Relaxed structures from a DFT study of the gas-phase oxidative addition Co(CO)3 + Cl2 → CoCl2(CO)3

They can include metastable forms and fragments. Learned potentials proposed many of the starting structures.

A free molecule (3 C, 2 Cl, 1 Co and 3 O atoms, doublet), relaxed in ωB97X-D3(BJ):
9
pbc="F F F"
Co 0.21 0.14 0.289
C 1.875 -0.484 -0.36
O 2.874 -0.848 -0.729
C -0.902 -0.6 -1.238
O -1.519 -1.01 -2.085
C -1.239 0.907 1.234
O -2.087 1.371 1.81
Cl 0.125 -1.602 1.64
Cl 0.662 2.126 -0.559

A free molecule (3 C, 2 Cl, 1 Co and 3 O atoms, quartet), relaxed in ωB97X-D3(BJ):
9
pbc="F F F"
Co -0.143 -0.147 0.246
C -2.354 -0.339 0.28
O -3.447 -0.524 0.455
C 2.194 -0.157 0.595
O 3.235 -0.298 0.997
C 0.212 0.875 -1.555
O 0.452 1.421 -2.507
Cl 0.071 -2.287 -0.286
Cl -0.22 1.456 1.775

The products' complex (3 C, 2 Cl, 1 Co and 3 O atoms, doublet), relaxed in ωB97X-D3(BJ):
9
pbc="F F F"
Co -0.241 0.182 0.372
C 0.873 0.813 -1.195
O 1.448 1.377 -1.979
C 0.913 -1.103 1.066
O 1.631 -1.845 1.519
C -1.426 -0.936 -0.528
O -2.178 -1.575 -1.075
Cl -1.847 1.639 -0.001
Cl 0.827 1.449 1.82
